First-principles data

Formula & System & Functional & Remark & Segregation energy from its most stable site in bulk Ir (negative if bound) [eV] \\
\hline
interstitial C at the asymmetric 52.2° grain boundary (3 -4 0)/(2 -11 10) (Σ75) in fcc Ir & site ranked 1 of 160 from the most stable by a learned potential, 0.9 solute atoms per nm² & RPBE & not checked against measurements & -1.58 \\